{"compound": "SiO2 (amorphous, dried, strained exposed Si, 1.4 free OH/nm²)", "system": "(dimethylamino)trimethylsilane adsorbed, at a gas pressure of 10 Pa, in a 1.45 nm² simulation cell", "method": "transition-state theory on r2SCAN+rVV10", "remark": "not checked against measurements; one patch of a glass that a learned potential made; the slab has a lower form", "log10 of the equilibrium fractional coverage by the intact molecule, ignoring reactions (250 °C)": -0.1}
{"compound": "non-crystalline HfO2 with 6.7 surface OH groups per square nanometer", "system": "tricarbonyl(trimethylenemethane)ruthenium adsorbed on a full inhibitor layer of 3-hexyne (bound by hexyne + H* → C6H11*; 2.5 per nm²), less one molecule per cell,, at a gas pressure of 10 Pa, in a 1.19 nm² simulation cell", "method": "transition-state theory on HSE06-D3(BJ)//r2SCAN+rVV10", "remark": "not checked against measurements; one patch of a glass that a learned potential made; with estimated vibrations", "log10 of the equilibrium fractional coverage by the intact molecule, ignoring reactions (250 °C)": -5.8}
{"compound": "amorphous Si3N4 surface with 4.3 NH2 nm⁻² and 4.3 NH nm⁻²", "system": "trichloro(cyclopentadienyl)hafnium adsorbed on a full inhibitor layer of acetic acid (bound by AcOH + NH2* → C2H3O2* + NH3; 4.3 per nm²), at a gas pressure of 10 Pa, in a 1.16 nm² simulation cell", "method": "transition-state theory on HSE06-D3(BJ)//r2SCAN+rVV10", "remark": "not checked against measurements; one patch of a glass that a learned potential made; the slab has a lower form; with estimated vibrations", "log10 of the equilibrium fractional coverage by the intact molecule, ignoring reactions (250 °C)": -6.9}
{"compound": "hydroxylated (0001) surface of hexagonal La2O3 with 10.0 OH groups per nm²", "system": "aniline adsorbed, at a gas pressure of 10 Pa, in a 1.20 nm² simulation cell", "method": "transition-state theory on r2SCAN+rVV10", "remark": "not checked against measurements; includes a rearrangement of the surface; the slab has a lower form; the surface has many forms, and lower ones may exist", "log10 of the equilibrium fractional coverage by the intact molecule, ignoring reactions (250 °C)": -3.5}
{"compound": "bare Mo(110)", "system": "(1-ethyl-1,4-cyclohexadiene)(ethylbenzene)ruthenium adsorbed, 1.12 nm² cell, gas at 10 Pa", "method": "transition-state theory on r2SCAN+rVV10", "remark": "crowded by its periodic images; the adsorbed molecule has a nearly broken bond", "log10 of the equilibrium fractional coverage by the intact molecule, ignoring reactions (250 °C)": 0.0}
{"compound": "clean ruthenium (0001) surface", "system": "tricarbonyl(trimethylenemethane)ruthenium adsorbed on a full inhibitor layer of pyridine (bound by pyridine → pyridine*; 2.5 per nm²), less one molecule per cell,, at a gas pressure of 10 Pa, in a 1.57 nm² simulation cell", "method": "transition-state theory on rev-vdW-DF2//r2SCAN+rVV10", "remark": "not checked against measurements; with estimated vibrations", "log10 of the equilibrium fractional coverage by the intact molecule, ignoring reactions (250 °C)": 0.0}
{"compound": "hydroxylated ZrO2(-111) in the monoclinic phase, with 4.5 bridging OH/nm²", "system": "MoO2Cl2 adsorbed on a full inhibitor layer of bis(dimethylamino)dimethylsilane (bound by SiMe2(NMe2)2 + H* → SiC4H12N* + C2H7N; 2.3 per nm²), at a gas pressure of 10 Pa, in a 1.33 nm² simulation cell", "method": "transition-state theory on HSE06-D3(BJ)//r2SCAN+rVV10", "remark": "not checked against measurements; the reference layer relaxed to a lower form; with estimated vibrations", "log10 of the equilibrium fractional coverage by the intact molecule, ignoring reactions (400 °C)": -9.9}
{"compound": "non-crystalline Ta2O5 with 4.7 surface OH groups per square nanometer", "system": "HfCl4 adsorbed on a full inhibitor layer of aniline (bound by aniline + OH* → C6H6N* + H2O; 3.9 per nm²), at a gas pressure of 10 Pa, in a 1.27 nm² simulation cell", "method": "transition-state theory on optB88-vdW//r2SCAN+rVV10", "remark": "not checked against measurements; one patch of a glass that a learned potential made; the slab has a lower form; with estimated vibrations", "log10 of the equilibrium fractional coverage by the intact molecule, ignoring reactions (250 °C)": -6.6}